DFT results

Within PBEsol, Al vacancy diffusion along the Σ3(112)[11̄0] symmetric tilt grain boundary in CsCl-type IrAl (remark: not checked against measurements) is found to have an E_segr vs the same defect in bulk IrAl (<0 = bound) of 0.35 eV.